First-principles data

When C₅H₃CuIN₃S in No. 14 is calculated with r2SCAN+rVV10, the E_exf per unit area is 18.0 meV/Å^2, the E_exfoliation is 27 meV atom⁻¹, the monolayer IP is 4.84 eV and the monolayer electron affinity χ is 3.38 eV.
When yttrium oxide bromide in No. 129 is calculated with r2SCAN+rVV10, the E_exf per unit area is 17.7 meV/Å^2, the E_exfoliation is 43 meV atom⁻¹, the monolayer IP is 7.57 eV, the monolayer electron affinity χ is 2.25 eV and the layer thickness between outermost atomic planes is 5.57 Å.
When Ag3 Br8 Mn1 in No. 12 is calculated with r2SCAN+U+rVV10, the E_exf per unit area is 15.7 meV/Å^2, the E_exfoliation is 70 meV atom⁻¹, the Fermi-level DOS of the isolated layer is 0.45 per eV per atom and the work function of the layer is 6.59 eV.
When Ba2 Ga1 Rh1 in No. 160 is calculated with r2SCAN+rVV10, the E_exf per unit area is 35.8 meV/Å^2, the E_exfoliation is 149 meV atom⁻¹, the Fermi-level DOS of the isolated layer is 1.01 per eV per atom, the work function of the layer is 2.67 eV and the layer thickness between outermost atomic planes is 4.20 Å.
We ran r2SCAN+rVV10 on At2 Br1 Gd1 in No. 12 and found that its E_exf per unit area is 10.4 meV/Å^2, its E_exfoliation is 64 meV atom⁻¹, its exfoliation energy E_exf referenced to a more stable stacking sequence is 11.0 meV/Å^2 and its monolayer IP is 6.44 eV.
We ran r2SCAN+rVV10 on Ba1 Ca1 Ga1 Ir1 in No. 160 and found that its E_exf per unit area is 37.2 meV/Å^2, its E_exfoliation is 150 meV atom⁻¹, its vacuum level difference between the two sides of the monolayer is 0.17 eV, its layer thickness between outermost atomic planes is 3.84 Å and its relaxation strain of the exfoliated layer is 1.1 %.
When Br2 Cu3 O6 Te2 in No. 12 is calculated with r2SCAN+rVV10, the E_exf per unit area is 17.0 meV/Å^2, the E_exfoliation is 38 meV atom⁻¹ and the monolayer IP is 6.02 eV.
We ran r2SCAN+rVV10 on Ge1 Si1 Te3 in No. 162 and found that its E_exf per unit area is 20.6 meV/Å^2, its E_exfoliation is 85 meV atom⁻¹, its exfoliation energy E_exf referenced to a more stable stacking sequence is 21.1 meV/Å^2, its Fermi-level DOS of the isolated layer is 0.51 per eV per atom and its work function of the layer is 5.15 eV.
We ran r2SCAN+rVV10 on Br1 N1 Pu1 in No. 129 and found that its E_exf per unit area is 21.4 meV/Å^2, its E_exfoliation is 54 meV atom⁻¹, its monolayer IP is 5.29 eV and its monolayer electron affinity χ is 5.12 eV.
When Ba1 Br6 Th1 in No. 51 is calculated with r2SCAN+rVV10, the E_exf per unit area is 14.7 meV/Å^2, the E_exfoliation is 39 meV atom⁻¹ and the monolayer IP is 7.00 eV.
When Br6 Mn2 V1 in No. 12 is calculated with r2SCAN+U+rVV10, the E_exf per unit area is 12.9 meV/Å^2, the E_exfoliation is 55 meV atom⁻¹, the monolayer IP is 6.06 eV and the monolayer electron affinity χ is 3.19 eV.
When Si1 Ta2 Te4 in No. 14 is calculated with r2SCAN+rVV10, the E_exf per unit area is 20.6 meV/Å^2, the E_exfoliation is 73 meV atom⁻¹ and the monolayer IP is 4.69 eV.
When Bi1 In1 S2 Se1 in No. 11 is calculated with r2SCAN+rVV10, the E_exf per unit area is 38.8 meV/Å^2, the E_exfoliation is 163 meV atom⁻¹ and the exfoliation energy without layer relaxation is 51.5 meV/Å^2.
We ran r2SCAN+rVV10 on Al3 Te4 in No. 166 and found that its E_exf per unit area is 17.0 meV/Å^2, its E_exfoliation is 34 meV atom⁻¹, its Fermi-level DOS of the isolated layer is 0.20 per eV per atom, its work function of the layer is 4.80 eV and its layer thickness between outermost atomic planes is 9.91 Å.
We ran r2SCAN+U+rVV10 on CrCl3 in C2/m and found that its E_exf per unit area is 12.9 meV/Å^2, its E_exfoliation is 50 meV atom⁻¹, its monolayer IP is 7.72 eV and its monolayer electron affinity χ is 4.90 eV.
We ran r2SCAN+rVV10 on Cu1 S6 Ta2 in No. 12 and found that its E_exf per unit area is 21.3 meV/Å^2, its E_exfoliation is 70 meV atom⁻¹, its Fermi-level DOS of the isolated layer is 0.46 per eV per atom, its work function of the layer is 5.72 eV and its layer thickness between outermost atomic planes is 3.63 Å.
We ran r2SCAN+rVV10 on Mn3 Rh1 Te8 in No. 166 and found that its E_exf per unit area is 22.9 meV/Å^2, its E_exfoliation is 97 meV atom⁻¹, its exfoliation energy E_exf referenced to a more stable stacking sequence is 24.8 meV/Å^2, its Fermi-level DOS of the isolated layer is 0.28 per eV per atom and its work function of the layer is 4.98 eV.
When Ag1 I4 V1 in No. 12 is calculated with r2SCAN+U+rVV10, the E_exf per unit area is 14.6 meV/Å^2, the E_exfoliation is 73 meV atom⁻¹, the exfoliation energy E_exf referenced to a more stable stacking sequence is 14.9 meV/Å^2, the Fermi-level DOS of the isolated layer is 0.67 per eV per atom and the work function of the layer is 5.86 eV.
We ran r2SCAN+rVV10 on Fe1 Fr1 P1 in No. 12 and found that its E_exf per unit area is 16.6 meV/Å^2, its E_exfoliation is 43 meV atom⁻¹, its Fermi-level DOS of the isolated layer is 0.71 per eV per atom, its work function of the layer is 2.32 eV and its layer thickness between outermost atomic planes is 6.77 Å.
We ran r2SCAN+rVV10 on Ac2 I2 Mg1 N2 in No. 139 and found that its E_exf per unit area is 17.0 meV/Å^2, its E_exfoliation is 44 meV atom⁻¹ and its monolayer IP is 4.19 eV.
When zirconium nitride iodide in No. 59 is calculated with r2SCAN+rVV10, the E_exf per unit area is 15.6 meV/Å^2, the E_exfoliation is 40 meV atom⁻¹, the monolayer IP is 6.20 eV and the monolayer electron affinity χ is 4.44 eV.
We ran r2SCAN+rVV10 on Cd1 I1 Po1 in No. 12 and found that its E_exf per unit area is 19.8 meV/Å^2, its E_exfoliation is 119 meV atom⁻¹ and its monolayer IP is 5.10 eV.
We ran r2SCAN+rVV10 on Bi1 O3 Tl3 in No. 11 and found that its E_exf per unit area is 23.7 meV/Å^2, its E_exfoliation is 51 meV atom⁻¹ and its monolayer IP is 4.86 eV.
When Co2 Nb4 Pd1 Se12 in No. 12 is calculated with r2SCAN+rVV10, the E_exf per unit area is 22.6 meV/Å^2, the E_exfoliation is 74 meV atom⁻¹, the work function of the layer is 5.48 eV, the layer thickness between outermost atomic planes is 5.20 Å and the center-to-center distance between adjacent layers in the bulk is 6.51 Å.